{"compound": "the reaction SiN* → N* + Si* on Ir(111)", "method": "RPBE//rev-vdW-DF2", "E_a from the adsorbed reactant [eV]": 0.22}
{"compound": "thermal ALD of Ru on Ru(0001) from Ru(cymene)(tmm), then CH3CH2I, then H2", "system": "doses: 10 Pa for 2 s then 100 Pa for 10 s then 100 Pa for 10 s, with 5 s purges, cymene: p-cymene, tmm: trimethylenemethane", "method": "a mean-field microkinetic model on RPBE//rev-vdW-DF2 (worse than guessing on published processes)", "remark": "this model missed its lab check; the model has no sink for the precursor's carbon, so any that stays limits growth; no growth of Ru, with solid C favoured; that may be false, as this functional puts deposition too far uphill", "net growth per cycle (GPC) of Ru at 100 °C [atoms/nm²]": 0.00, "net growth per cycle (GPC) of Ru at 200 °C [atoms/nm²]": 0.00, "net growth per cycle (GPC) of Ru at 300 °C [atoms/nm²]": 0.00, "net growth per cycle (GPC) of Ru at 400 °C [atoms/nm²]": 0.00}